Calculated properties

Task: estimate the r2SCAN result for MnRu₃Ga₄ (space group P4/mmm) (remark: doubtful: it includes the strain energy of another functional's geometry).
Answer: enthalpy of formation -0.3 eV atom⁻¹

Task: estimate the PBEsol result for Sc₂PdCu (space group P4/mmm).
Answer: compression modulus 110 GPa

Task: estimate the HSE06 result for SrSn₂Te₃ (space group Immm).
Answer: theoretical E_g (direct) 0.990 eV

Task: estimate the r2SCAN-L result for PbIr₂S₆ (space group P3̄1m) (remark: doubtful: it includes the strain energy of another functional's geometry).
Answer: enthalpy of formation -0.3 eV atom⁻¹